Calculated properties

- exchange reaction Sc(CH3)Br2(g) + Al(CH3)3(g) → Sc(CH3)2Br(g) + Al(CH3)2Br(g): PBE0-D3(BJ)//ωB97X-D3(BJ) (remark: not checked against measurements) reaction enthalpy ΔHr (298 K) 57.8 kJ mol⁻¹
- antipolar orthorhombic Pbca ZrO2 with cation fractions of 3.12% magnesium and 3.12% tungsten, zero stress, one Zr30MgWO64 special quasirandom structure (SQS): HSE06 on r²SCAN+rVV10 geometries (remark: not checked against measurements) ΔE vs. Pca2_1 -6.1 meV per formula unit
- wurtzite ZnO (P63mc), Cr on Zn's site, charge +1, spin 3/2, about Cs symmetry, nucleus: Cr with 4 O at 1.88 to 1.92 Å, part of the defect and with the most spin: PBEsol on HSE06 geometries integrated spin magnetization in the atom's Voronoi volume 2.576 electrons
- gallium nitride (GaN), substitutional Na impurity at the Ga site (NaGa), charge state +1, 3 unpaired electrons, free-carrier scattering neglected, directionally averaged: HSE06 (partly with r²SCAN force constants) + T-matrix and Boltzmann transport (remark: the same calculation in r2SCAN missed its lab check on dopants that give free carriers; the defect's scattering is probably a little low; leaves out scattering by the defect's spin or reorientation; the change in the bonds probably reaches beyond the atoms calculated; from a small supercell, whose images affect the defect strongly) lattice thermal conductivity κL (300 K, 1e17 defects/cm³) 238 W m⁻¹ K⁻¹, lattice thermal conductivity (LTC) with 1 × 10^18 defects/cm^3 at T = 300 K 232 W m⁻¹ K⁻¹, lattice heat conductivity for 1 × 10¹⁹ defects per cubic centimeter at 300 K 188 W m⁻¹ K⁻¹, lattice thermal conductivity (LTC) with 1 × 10^20 defects/cm^3 at T = 300 K 84.6 W m⁻¹ K⁻¹
- tetragonal rutile SnO2, substitutional Y impurity at the Sn site (YSn), charge 0, spin 1/2, about Cs symmetry, nucleus: Sn with 6 O at 2.06 to 2.08 Å, 3.63 Å from the atom with the most spin: r²SCAN on HSE06 geometries (remark: the isotropic part lacks core polarization) a_iso(¹¹⁹Sn) 25.3 MHz, A_dip(¹¹⁹Sn) (A∥ = A_iso + 2A_dip) -0.39 MHz
- reaction Co(iPr-amd)2* → Co(CH3CH(CH3)NC(CH2)NCH(CH3)CH3)(iPr-amd)* + H* on Si-terminated CoSi2(111) precovered with 6.1 H per nm², 1.49 nm² cell, iPr-amd: N,N'-diisopropylacetamidinate: r²SCAN+rVV10//rev-vdW-DF2 (remark: the same calculation in rev-vdW-DF2 missed its lab check on clean surfaces' barriers; the clean surface was searched harder than the layer; may be bound too weakly, as this method favours another spin) ETS(covered) − ETS(clean), both relative to the gas phase 0.76 eV
- tetragonal HfSiO4 (I4_1/amd), substitutional Cu impurity at the Hf site (CuHf), charge -1, spin 1, about C2v symmetry, nucleus: Si with 4 O at 1.61 to 1.63 Å, 2.67 Å from the atom with the most spin: PBEsol on HSE06 geometries (remark: the isotropic part lacks core polarization) ²⁹Si isotropic hyperfine coupling constant 8.75 MHz, b(²⁹Si) (A∥ = a + 2b) 0.71 MHz
- hydroxylated α-Al2O3(0001) slab carrying 15.3 bridging OH groups per square nanometer of surface, P atom (in a molecule with no bond to the surface; bonded to 3 O and C) of intact adsorbed BuPO3H2, adsorbed at a surface density of 0.73 × 10¹⁴ per cm²: HSE06 ΔSCF on r²SCAN+rVV10 geometries (remark: its lab check passed, but had no case like this) P 2p3/2 binding energy (referenced to the vacuum level of the adsorbate-free surface, calibrated to one measured line) 137.66 eV
- β-Si3N4(0001) covered with NH2 (6.0 nm⁻²) and NH (6.0 nm⁻²), band of the twist of NH2 bonded to Hf and Si (mixed with the rock of NH2 bonded to Hf and Si; one mode per cell) at the reacting site after the step N-Hf(NH2)(NEtMe)2* + NH3 → N-Hf(NH2)2(NEtMe)* + HNEtMe (earlier: Hf(NEtMe)4 binds at N-H and loses NEtMe as HNEtMe, then NH3 replaces the grafted group's NEtMe with NH2, releasing HNEtMe), A_cell = 1.5 nm²: r²SCAN+rVV10 (remark: the product may have lower forms) weight of the assigned motion in the band 59 %
- gaseous Sr(OH), name: hydroxostrontium: binary-encounter-Bethe (BEB) theory on G0W0 levels//ωB97X-D3(BJ) (remark: not checked against measurements) electron-impact ionization rate constant (Maxwellian EEDF, Te = 2 eV) 4.2e-15 m³/s, electron-impact ionization rate constant (Maxwellian EEDF, Te = 3 eV) 1.4e-14 m³/s, electron-impact ionization rate constant (Maxwellian EEDF, Te = 5 eV) 4e-14 m³/s, electron-impact ionization rate constant (Maxwellian EEDF, Te = 10 eV) 1e-13 m³/s
- diffusion of the pair of substitutional P and a vacancy on Si sites along the (211) twin boundary in C11b MoSi2: DFT-PBEsol (remark: not checked against measurements) ΔE_seg (reference: same defect in bulk MoSi2, negative = segregation favored) -0.86 eV
- a-InZnO (In:Zn = 1:5), mean spectrum of 8 random O atoms, sample 4, generated by quenching, no defect introduced, smeared by 1 eV, energy axis anchored to the peak position measured for ZnO: r²SCAN with a full core hole (remark: not checked against measurements; a learned potential made the glass) O K-edge absorption intensity at the top of peak 1 of 2 (as a cross section) 0.92 Mb, absolute height of the 2nd of 2 peaks in the oxygen K-edge absorption spectrum 0.74 Mb
- α-cristobalite SiO2(101) surface with 4.9 single silanol groups/nm², reaction O-TiBr3* + H2O → O-TiBr2(OH)* + HBr (co-reactant's ligand exchange; following O-H* + TiBr4 → O-TiBr3* + HBr; the grafted Ti is bonded to one O of the surface), lateral cell size 1.63 nm²: transition-state theory on r²SCAN+rVV10 (remark: this method missed its lab check on barriers; the products lie above the transition state) decadic logarithm of the unimolecular rate constant (s⁻¹) for reaction of the adsorbed complex at 400 °C 6.5
- amorphous In-Zn oxide (In:Zn = 1:2), Zn atom (bonded to 5 O; to 4 O without the defect; 2.34 Å from the defect) at interstitial H (charge +1; as a hydroxyl; nearest metals Zn at 2.3 Å, Zn at 2.5 Å, In at 2.7 Å, In at 2.7 Å and In at 2.7 Å): LAK on r²SCAN geometries (remark: such values missed their lab check; a learned potential made the glass) C_Q (e²qQ/h) of ⁶⁷Zn -24.0 MHz
- the reaction (CH3)3CNH2* → (CH3)3CNH* + H* on Mo(110) precovered with 1.1 PhMe per nm², 1.75 nm² cell: harmonic transition-state theory on optB88-vdW//rev-vdW-DF2 (remark: the same calculation in rev-vdW-DF2 missed its lab check on clean surfaces' barriers; may be too fast, as any rise to the separated fragments isn't counted) lg(k_fwd/s⁻¹) at 200 °C 6.9, lg(k_fwd/s⁻¹) at 300 °C 7.9, lg(k_fwd/s⁻¹) at 400 °C 8.6
- Mg-substituted 3C-SiC (F-43m) at a doping level of 3.0×10²¹ atoms/cm³ (6.25% of Si lattice positions), regularly spaced neutral dopants, constrained to the pristine r2SCAN cell: DFT-r2SCAN (remark: not checked against measurements) mean lattice strain Δa/a on cell relaxation 0.736 %, dopant-induced linear strain normalized to dopant density 2.44 Å^3, calculated bandgap shift caused solely by the dopants' lattice strain 0.014 eV
- Ir(Me-amd)(CO)2* -> Ir(CH3NC(CH3)NCH2)(CO)2* + H* on Ir(111) with 6.2×10¹⁴ CN cm⁻² preadsorbed, 1.61 nm² cell, Me-amd: N,N'-dimethylacetamidinate: RPBE//rev-vdW-DF2 (remark: the layer rearranges into a higher form than its reference, and a lower one may exist; the search may have missed a lower arrangement of the layer; the top lies below the separated reactants or products) activation barrier relative to the adsorbed reactant 1.20 eV, Ea,rev (from separately adsorbed products) -1.58 eV, transition-state level on the energy profile, with the gas-phase reactant as zero -1.81 eV
- amorphous Ga-Zn oxide (Ga:Zn = 1:5), H atom (of a hydroxyl; nearest O at 0.994 and 1.74 Å; its O has Zn at 2.00 Å (which has 4 O), Zn at 2.00 Å (4 O), Zn at 2.20 Å (3 O)) at interstitial H (charge -1; as a hydroxyl; nearest metals Zn at 2.3 Å, Zn at 2.3 Å, Zn at 2.4 Å, Zn at 2.6 Å and Zn at 2.9 Å): DFT-r2SCAN (remark: such values missed their lab check, which had only other elements; a learned potential made the glass; it may ionize in a larger cell; metals trap two of the electrons, and in HSE06 such forms are almost never as stable as charge +1; includes a lasting rearrangement of the glass) ²H quadrupole coupling C_Q (eQV_zz/h) 0.206 MHz, η (EFG) 0.02
- aluminum nitride (AlN), substitutional Co impurity at the Al site (CoAl), charge 0, spin 2, about Cs symmetry, nucleus: Al with 4 N at 1.89 to 1.90 Å, 3.11 Å from the atom with the most spin, mean of 2 alike: r²SCAN on HSE06 geometries integrated spin magnetization in the atom's Voronoi volume 0.013 electrons
- Zr single atom + V_S(top) + V_S(bottom), nearest pair, in free-standing 1T-ZrS2 monolayer, as adsorbed, periodic sheet model with 46 atoms: HSE06+rVV10 on r²SCAN+rVV10 geometries highest occupied eigenvalue aligned to the electrostatic vacuum potential on the atom's side -4.61 eV, LUMO level, with the atom-side vacuum level as zero -4.18 eV
- gas-phase dissociative ionization e⁻ + Pt(OH)(Me-amd) → Pt(Me-amd)⁺ + OH + 2 e⁻, Me-amd: N,N'-dimethylacetamidinato: PBE0-D3(BJ)//ωB97X-D3(BJ) (remark: not checked against measurements) thermochemical onset at 0 K 10.31 eV
- trigonal tungsten carbide (W2C) (P-31m), substitutional Pd impurity at the C site (PdC), most favorable crystallographically distinct site: DFT-r2SCAN (remark: not checked against measurements) heat of solution of palladium (references: bulk Pd, diamond-phase carbon) 4.86 eV
- CH3CH2I* → C2H5* + I* on Ru(0001) precovered with 2.9 tmm nm⁻², 1.02 nm² cell, tmm: trimethylenemethane: optB88-vdW//rev-vdW-DF2 (remark: not checked against measurements) ΔrE for separately adsorbed species -1.15 eV
- Si(100)-(2×1):H,OH (one of each per dimer, OH at the same end of every dimer in a row), band of the Hf-N stretch of N bonded to two C and Hf (3 modes per cell) at the reacting site after the step O-H* + Hf(NEtMe)4 → O-Hf(NEtMe)3* + HNEtMe, A_cell = 1.2 nm²: DFT-PBEsol (remark: the product may have lower forms) d_avg of the bonds involved in the stretching mode 2.038 Å
- single Ta atom adsorbed at the B step edge (triangular microfacet) of Al(111): DFT-PBEsol (remark: the same calculation in r2SCAN+rVV10 missed its lab check on barriers; the adatom is metastable, as it's lower once it enters or rearranges the surface; it may sink or react before it hops) activation energy for adatom hopping on the upper terrace 0.196 eV
- 4H-SiC (P63mc), B on Si's site next to Mg on Si's site, 4H polytype, charge -1, spin 1, on the quasi-cubic site of Si and the quasi-cubic site of Si, about C1 symmetry, nucleus: B with 4 C at 1.67 to 1.78 Å, part of the defect, 1.67 Å from the atom with the most spin: PBEsol on HSE06 geometries (remark: the ground state is unsure; the sign means little, as η is near 1) ¹¹B quadrupolar coupling constant CQ -0.52 MHz
- a-InGaO (In:Ga = 1:2), O atom (bonded to 1 In and 2 Ga; 3.17 Å from the defect) at an O vacancy (charge +2; the missing O was bonded to 1 In and 2 Ga; nearest metals Ga at 2.1 Å, In at 2.1 Å, Ga at 2.2 Å, Ga at 2.6 Å and Ga at 3.4 Å): LAK on r²SCAN geometries (remark: such values missed their lab check; a learned potential made the glass) ¹⁷O quadrupolar coupling constant C_Q 4.01 MHz
- reaction Ni(iPr-dad)2* → Ni(iPr-dad)* + iPr-dad* on Al-terminated Ni2Al3(10-11), iPr-dad: 1,4-diisopropyl-1,4-diazabutadiene: rev-vdW-DF2 (remark: this method puts whole depositions too far uphill; the surface itself rearranges) ΔrE for separately adsorbed species -4.15 eV
- rhombohedral LaAlO3 (R-3c), Mg–Sr complex (MgAl–SrLa), charge 0, atom: O with 1 O at 1.54 Å, 1 Al at 1.89 Å, 1 Mg at 2.19 Å, 3 La at 2.57 to 3.06 Å and 1 Sr at 2.85 Å, 2.2 Å from the defect: HSE06 ΔSCF on r²SCAN geometries (remark: such values missed their lab check) O 1s core-level shift relative to the perfect crystal 3.08 eV
- magnesium oxide (MgO), substitutional Mn impurity at the Mg site (MnMg), N↑ − N↓ equivalent to 3 μB at q = +2 and 4 μB at q = +1: DD-r²SCAN (remark: such values missed their lab check) ΔE_rel at q = +2, initial geometry q = +1 1.58 eV, S (q = +2, from the q = +1 geometry) 23, effective harmonic phonon energy of the q = +2 potential energy curve in the +2/+1 configuration coordinate diagram 65 meV, ΔE_rel at q = +1, initial geometry q = +2 1.80 eV, S (q = +1, from the q = +2 geometry) 27, effective harmonic phonon energy of the q = +1 potential energy curve in the +2/+1 configuration coordinate diagram 63 meV
- wurtzite CdS (P6_3mc), substitutional Au impurity at the Cd site (AuCd): DFT-HSE06 nearest-neighbour Au–S distance, charge state +2 2.31 Å, Au off-site displacement, q = +2 1.15 Å, nearest-neighbour Au–S distance, charge state 0 2.36 Å, Au off-site displacement, q = 0 0.47 Å, nearest-neighbour Au–S distance, charge state -1 2.33 Å, Au off-site displacement, q = -1 1.02 Å
- alpha-quartz GeO2, Hf–vacancy complex (HfGe–VGe), charge -1, spin 1/2, about C1 symmetry, nucleus: Ge with 4 O at 1.73 to 1.85 Å, 2.73 Å from the atom with the most spin: DFT-HSE06 germanium-73 quadrupole coupling constant (QCC) -30.6 MHz, quadrupole asymmetry parameter 0.37, integrated spin magnetization in the atom's Voronoi volume -0.002 electrons, s-projected spin magnetization within the atom's PAW sphere -0.003 electrons, atomic p spin population ρp (PAW sphere) -0.004 electrons, integrated d spin density inside the atomic PAW sphere 0.002 electrons